{"compound": "BeZn3S4", "space_group": "R3m, #160", "system": "+2.4% uniaxial strain along [1-100], other dimensions held", "method": "DFT (r2SCAN)", "total energy per atom referenced to zero strain [meV/atom]": 4.426, "applied uniaxial stress (σ > 0 for tension) [GPa]": 3.162}
{"compound": "NiCuTe", "space_group": "F-43m", "method": "DFT-PBEsol", "ΔE_f [eV/atom]": -0.1}
{"compound": "Ac4AsPH4Br2", "space_group": "C2/m, #12", "method": "DFT (LDA)", "atomic volume [Å3/atom]": 21}
{"compound": "Ag2TeI6", "space_group": "P-31m, #162", "method": "rVV10", "ΔE_f [eV/atom]": -0.5}
{"compound": "2H-SnS2", "space_group": "P-3m1", "system": "+0.75% shear strain between [0001] and [11-20]", "experimental value": "unstrained SnS2 (CdI2 type (C6), P-3m1): smallest direct gap = 2.88 eV (direct transition, optical absorption)", "method": "sX-LDA", "calculated lowest direct band-gap energy E_dir [eV]": 2.451, "total energy per atom referenced to zero strain [meV/atom]": 0.056, "shear stress τ [GPa]": 0.065}
{"compound": "K2Ca2I5Br", "space_group": "Amm2", "method": "DFT-PBEsol", "conduction-band effective mass [m0]": 0.63}
{"compound": "In3GaP4", "space_group": "R3m, #160", "method": "LAK", "remark": "doubtful: it includes the strain energy of another functional's geometry", "ΔE_f [eV/atom]": -0.5}
{"compound": "TlSrSCl", "space_group": "R3m", "method": "hybrid DFT (HSE06)", "remark": "doubtful: it includes the strain energy of another functional's geometry", "ΔE_f [eV/atom]": -1.7}
{"compound": "Y3TaSe7", "space_group": "Cmcm, #63", "method": "DD-PBE0", "calculated lowest direct band-gap energy E_dir [eV]": 0.935}
{"compound": "YNiSi", "space_group": "P4/nmm, #129", "method": "PET-OMat-S (machine-learned potential)", "atomic volume [Å3/atom]": 18}
{"compound": "Zr4Si2CN", "space_group": "P-3m1, #164", "system": "on the lattice of Ti4Si2CN", "method": "DFT-PBEsol", "remark": "without LO-TO splitting", "ω_max(Γ) [cm-1]": 733}
{"compound": "HgCd2Se3", "space_group": "Cc, #9", "method": "DFT-PBEsol", "ΔE_f [eV/atom]": -0.4}
{"compound": "wurtzite aluminum nitride", "system": "+0.75% shear strain between [0001] and [1-100]", "experimental value": "unstrained AlN (2H, P63mc): band gap = 6.2 eV (300 K)", "method": "hybrid DFT (HSE06)", "calculated E_gap [eV]": 5.6}
{"compound": "CaLa2TiO6", "space_group": "R3, #146", "method": "hybrid DFT (HSE06)", "calculated lowest direct band-gap energy E_dir [eV]": 5.276}
{"compound": "VCu2Al", "space_group": "Fm-3m", "method": "PBEsol+DMFT", "largest lasting magnetic moment of any d shell in the paramagnetic regime [Bohr magnetons]": 1.791, "maximum short-time (τ = 0) d-shell moment [Bohr magnetons]": 2.549, "quasiparticle mass enhancement 1/Z": 2.985}
{"compound": "ScNb2Al", "space_group": "P4/mmm, #123", "method": "optB86b-vdW", "atomic volume [Å3/atom]": 18}
{"compound": "Cs3RbAu2As2", "space_group": "Pm, #6", "method": "vdW-DF-cx", "hole eff. mass (directional harmonic avg.) [m0]": 1.063}
{"compound": "MgMnCu4Si2S8", "space_group": "Pm, #6", "method": "DFT (r2SCAN)", "magnetization M [μB per atom]": 0.3}
{"compound": "MoAl", "space_group": "Fd-3m, #227", "method": "r2SCAN+SOC", "D(E) averaged from about 0.2 eV below to about 0.2 eV above E_F [states/eV per atom]": 0.242}
{"compound": "NbOsBi", "space_group": "F-43m, #216", "method": "hybrid DFT (HSE06)", "ΔE_f [eV/atom]": -0.1}
{"compound": "Ti3SnN2", "space_group": "P6_3/mmc, #194", "method": "DFT (r2SCAN)", "resistivity ρ at 300 K [μΩ·cm]": 63}
{"compound": "ScAgGa", "space_group": "P-6m2, #187", "method": "DFT (r2SCAN)", "atomic volume [Å3/atom]": 18}
{"compound": "Al2In2N2PAs", "space_group": "Pmm2, #25", "system": "-1% biaxial strain in the (100) plane", "method": "TM", "atomic volume [Å3/atom]": 17}
{"compound": "Ga2AlAs3", "space_group": "P3m1, #156", "system": "+3.6% biaxial strain in the (0001) plane, other dimensions held", "method": "DFT (r2SCAN)", "lowest ω_opt(Γ) (< 0 if imaginary) [cm-1]": 40.88}
{"compound": "SnGeTiO6", "space_group": "P312, #149", "system": "on the lattice of SnGeSiO6", "method": "evGW0@r2SCAN", "calculated lowest direct band-gap energy E_dir [eV]": 5.854}
{"compound": "3R-gallium(II) selenide", "experimental value": "GaSe (phase not stated): formation enthalpy = -161.2 kJ/mol", "method": "SOGGA", "remark": "doubtful: it includes the strain energy of another functional's geometry", "ΔE_f [eV/atom]": -0.5}
{"compound": "HfTi2Si6", "space_group": "C222, #21", "method": "DFT-PBEsol", "calculated E_gap [eV]": 0.0}
{"compound": "HfPdNiGa", "space_group": "F-43m, #216", "method": "DFT (r2SCAN)", "atomic volume [Å3/atom]": 15}
{"compound": "HP-bismuth trioxide", "space_group": "P31c, #159", "system": "-1.6% biaxial strain in the (0001) plane", "experimental value": "unstrained Bi2O3 (β, tetragonal, P-421c): band gap = 2.58 eV", "method": "r2SCAN0+SOC", "calculated lowest direct band-gap energy E_dir [eV]": 3.683, "total energy per atom referenced to zero strain [meV/atom]": 3.165, "average in-plane stress (tensile positive) [GPa]": -2.011}
{"compound": "Zr4C3O", "space_group": "Pm-3m, #221", "method": "hybrid DFT (HSE06)", "shear sound speed (polycrystalline) [km/s]": 5.189, "elastic-constant Debye temperature T_D [K]": 732.9}
{"compound": "CuBiO2", "space_group": "C2/m, #12", "method": "r2SCAN+rVV10", "ΔE_f [eV/atom]": -0.9}
{"compound": "B2 NiMn", "space_group": "Pm-3m, #221", "system": "+3% uniaxial strain along [001]", "method": "DFT (r2SCAN)", "D_calc [g cm⁻³]": 7.571, "mean NN distance [angstrom]": 2.531, "minimum first-shell coordination distance d_min of Ni [angstrom]": 2.531, "maximum first-shell Ni–neighbour separation r_max [angstrom]": 2.531, "average Poisson strain [%]": -1.540}